tetragonal WTeMo2O12 in P4, No. 75 | RPBE | enthalpy of formation: -1.53 eV/atom